Computed values

Task: estimate the DFT (r2SCAN) result for the (110) surface of Ir4Zn5 (space group I4/mmm) (16.9 Å film).
Answer: specific surface energy 2.38 J m⁻²

Task: estimate the PET-MAD-S 1.6 (machine-learned potential) result for Ta3WMo2 (space group P4/mmm).
Answer: atomic volume 16.8 Å3/atom

Task: estimate the N12 result for the (110) facet of AlInP₂ (space group I-42d) (8.0 Å film).
Answer: specific surface energy 0.75 J m⁻²

Q: What does hybrid DFT (HSE06) give for zinc-blende InP (space group F-43m)?
A: The calculated largest energy gap near the Fermi level is 1.380 eV and the calculated ε(lowest unoccupied) − ε(highest occupied) is 1.380 eV.
In experiments on it, the band gap is 1.34 eV (zincblende, 300 K, direct).

Q: What does DFT (LDA) give for the (110) facet of InCu₂Mg (space group Fm-3m) (6.6 Å film) (remark: doubtful: it includes the strain energy of another functional's geometry)?
A: The specific surface energy is 1.24 J m⁻².

Q: What does PET-OMat-S (machine-learned potential) give for TiCoAl2 (space group R-3m)?
A: The frequency of the lowest Γ-point optical mode (negative values denote imaginary frequencies) is 90.46 cm^-1.

Q: What does DFT (PBEsol) give for the (110) surface of WCr3 (space group Fm-3m) (6.2 Å film) (remark: doubtful)?
A: The D(E) averaged from about 0.2 eV below to about 0.2 eV above EF is 1.041 states/eV per atom, the near-EF spin polarization is -1.95 % and the largest single-site spin moment (m_max) is 1.222 μB.

Q: What does mTASK give for Ga₂Al₂PAs₂Sb (space group P1) (remark: doubtful)?
A: The electron effective mass is 0.33 m₀.

Q: What does optPBE-vdW give for IrNb₁₄Ta (space group Cmmm)?
A: The D(E) averaged from about 0.4 eV below to about 0.4 eV above EF is 1.187 states/eV per atom.

Q: What does r2SCAN+D3(BJ)+SOC give for a neutral rhodium vacancy in Zn₅Cu₂Rh (space group C2/m) (32-atom cell)?
A: The D(E) averaged from about 0.4 eV below to about 0.4 eV above EF is 0.269 states/eV per atom.

Q: What does PBEsol+DMFT give for a neutral titanium vacancy in VTiN (space group P3m1) (27-atom cell)?
A: The highest long-lived on-site d-electron moment in the paramagnetic (PM) phase is 0.419 μB and the largest instantaneous d-shell magnetic moment is 1.905 μB.

Task: estimate the DFT (r2SCAN) result for the (110) surface of CrAs2 (space group C2/m) (8.8 Å film) (remark: doubtful).
Answer: specific surface energy 0.97 J m⁻²

Q: What does hybrid DFT (HSE06) give for Al₄Ir₂Ru₅CoTi₄ (space group I4mm) (close pair) (remark: doubtful: it includes the strain energy of another functional's geometry)?
A: The pair interaction energy E_int (negative values indicate attraction) is 0.210 eV.

Task: estimate the r2SCAN+rVV10 result for MnNbAs (space group P-62m) (remark: not the ground state).
Answer: D(E) averaged from about 0.4 eV below to about 0.4 eV above EF 0.753 states/eV per atom, near-EF spin polarization -10.50 % and largest single-site spin moment (m_max) 3.404 μB

Task: estimate the DFT (PBEsol) result for a (100)-oriented film of NiPtFeMo (about 7 Å thick).
Answer: cell length a 3.618 Å, lattice constant b 7.819 Å, mean NN distance 2.471 Å and geometric thickness (center to center of the outermost atoms) 5.413 Å

Q: What does MVS give for Zn₂Hf₃ (space group P4/mmm)?
A: The D(E) averaged from about 0.2 eV below to about 0.2 eV above EF is 0.479 states/eV per atom.

Task: estimate the r2SCAN+SOC result for the (001) facet of Ga₂Sr₅ (space group C2/c) (12.1 Å film) (remark: doubtful: it includes the strain energy of another functional's geometry).
Answer: specific surface energy 0.60 J m⁻²

Task: estimate the DFT (r2SCAN) result for HgSn₃Pb₂Te₆ (space group P-1).
Answer: D(E) averaged from about 0.4 eV below to about 0.4 eV above EF 0.302 states/eV per atom

Q: What does SevenNet-l3i5 (machine-learned potential) give for the (11-20) facet of NiIr₂Ru₃ (space group P3m1) (8.1 Å film)?
A: The specific surface energy is 2.30 J m⁻².

Task: estimate the DFT (r2SCAN) result for the (110) facet of Pd₄RuSc₅ (space group P4/mmm) (6.9 Å film).
Answer: calculated Eg 0.00 eV

Task: estimate the BLYP result for a neutral antimony vacancy (site 3 of 3) in Ga₅InAs₃Sb₃ (space group Pmm2) (24-atom cell, from the pure elements) (remark: doubtful: it includes the strain energy of another functional's geometry).
Answer: formation energy E_f 1.43 eV

Task: estimate the DFT (LDA) result for Be₂RbF₅ (space group C2).
Answer: calculated largest energy gap near the Fermi level 6.830 eV and calculated ε(lowest unoccupied) − ε(highest occupied) 6.830 eV

Task: estimate the DFT (PBEsol) result for SnGa₂CuCa (space group C2).
Answer: D(E) averaged from about 0.4 eV below to about 0.4 eV above EF 0.222 states/eV per atom

Task: estimate the optB86b-vdW result for Sn substituting for Sb (next to 6 Te) in Sb4S3SeTe2 (space group Cm) (1 in 12) (remark: doubtful: it includes the strain energy of another functional's geometry).
Answer: substitutional energy -0.14 eV